DFT results

trigonal CoNbTe2 (space group P3m1) by r2SCAN+rVV10 → average partial charge on cobalt by Bader partitioning -0.42 e, average partial charge on niobium by Bader partitioning 1.29 e, average partial charge on tellurium by Bader partitioning -0.43 e
CaMg2In (space group Pmmn) by DFT-r2SCAN → average partial charge on calcium by Bader partitioning 1.33 e, average partial charge on magnesium by Bader partitioning 0.90 e, average partial charge on indium by Bader partitioning -3.13 e
monoclinic K4Ge(P2S6)2 (space group C2/c) by r2SCAN+rVV10 → average partial charge on potassium by Bader partitioning 0.85 e, average partial charge on germanium by Bader partitioning 1.39 e, average partial charge on phosphorus by Bader partitioning 1.46 e, average partial charge on sulfur by Bader partitioning -0.89 e
cubic TaNbWMn (space group F-43m) by DFT-r2SCAN → average partial charge on tantalum by Bader partitioning 0.62 e, average partial charge on niobium by Bader partitioning 0.76 e, average partial charge on tungsten by Bader partitioning -1.02 e, average partial charge on manganese by Bader partitioning -0.36 e